{"formula": "Mg10MnBi6Te2", "sg": "#156", "xc": "r²SCAN+rVV10, by a search for non-collinear orders", "net moment with spins free to turn [μB per formula unit]": 0.00}
{"formula": "Lu2CuO4", "sg": "#139", "xc": "r²SCAN+U, by a search for non-collinear orders", "net moment with spins free to turn [μB per formula unit]": 0.00}
{"formula": "Li2MnGeO4", "sg": "#31", "xc": "r²SCAN+U, by a search for non-collinear orders", "net moment with spins free to turn [μB per formula unit]": 0.00}
{"formula": "Cu2BeO3", "sg": "#119", "xc": "r²SCAN+U, by a search for non-collinear orders", "net moment with spins free to turn [μB per formula unit]": 0.00}
{"formula": "Ag7Zn7Fe3GaO3F27", "sg": "#143", "xc": "r²SCAN, by a search for non-collinear orders", "net moment with spins free to turn [μB per formula unit]": 0.00}
{"formula": "Mg3MnFe4Mo4O16", "sg": "C2/m", "xc": "r²SCAN+U, by a search for non-collinear orders", "net moment with spins free to turn [μB per formula unit]": 8.94}
{"formula": "MnScInAlO6", "sg": "#156", "xc": "r²SCAN, by a search for non-collinear orders", "net moment with spins free to turn [μB per formula unit]": 0.00}
{"formula": "CaMn3O4", "sg": "#31", "xc": "r²SCAN, by a search for non-collinear orders", "net moment with spins free to turn [μB per formula unit]": 0.37}
{"formula": "FeRu2Pd", "sg": "#187", "xc": "r²SCAN, by a search for non-collinear orders", "net moment with spins free to turn [μB per formula unit]": 0.00}
{"formula": "Mn2Fe2Ir2AlB2", "sg": "#65", "xc": "r²SCAN, by a search for non-collinear orders", "net moment with spins free to turn [μB per formula unit]": 11.27}
{"formula": "Mn2GaGe", "sg": "#107", "xc": "r²SCAN, by a search for non-collinear orders", "net moment with spins free to turn [μB per formula unit]": 0.00}
{"formula": "MnS", "sg": "R-3m", "xc": "r²SCAN+rVV10, by a search for non-collinear orders", "net moment with spins free to turn [μB per formula unit]": 0.00}
{"formula": "Mn3B4", "sg": "#71", "xc": "LDA, by a search for non-collinear orders", "net moment with spins free to turn [μB per formula unit]": 2.10}
{"formula": "YCu3InTc3O12", "sg": "#148", "xc": "r²SCAN+U, by a search for non-collinear orders", "net moment with spins free to turn [μB per formula unit]": 3.71}
{"formula": "AgFe2SnC2O4F12", "sg": "#12", "xc": "r²SCAN+rVV10, by a search for non-collinear orders", "net moment with spins free to turn [μB per formula unit]": 0.00}
{"formula": "Cu3FeGa2Rh2O9", "sg": "#187", "xc": "r²SCAN+U, by a search for non-collinear orders", "net moment with spins free to turn [μB per formula unit]": 0.00}
{"formula": "CuO", "sg": "#84", "xc": "r²SCAN+U, by a search for non-collinear orders", "net moment with spins free to turn [μB per formula unit]": 0.00}
{"formula": "Fe2InIrO6", "sg": "P-3m1", "xc": "r²SCAN, by a search for non-collinear orders", "net moment with spins free to turn [μB per formula unit]": 0.00}
{"formula": "FeVO3", "sg": "#12", "xc": "r²SCAN, by a search for non-collinear orders", "net moment with spins free to turn [μB per formula unit]": 3.00}
{"formula": "MnO", "sg": "#136", "xc": "r²SCAN+U, by a search for non-collinear orders", "net moment with spins free to turn [μB per formula unit]": 0.00}
{"formula": "MnFe6In4GaO18", "sg": "#58", "xc": "r²SCAN+U+rVV10, by a search for non-collinear orders", "net moment with spins free to turn [μB per formula unit]": 2.92}
{"formula": "Ba2MnO4", "sg": "I4/mmm", "xc": "r²SCAN+U, by a search for non-collinear orders", "net moment with spins free to turn [μB per formula unit]": 0.00}
{"formula": "RbCuMnSe2", "sg": "#119", "xc": "r²SCAN, by a search for non-collinear orders", "net moment with spins free to turn [μB per formula unit]": 0.00}
{"formula": "Fe2WO6", "sg": "#36", "xc": "r²SCAN+U, by a search for non-collinear orders", "net moment with spins free to turn [μB per formula unit]": 0.00}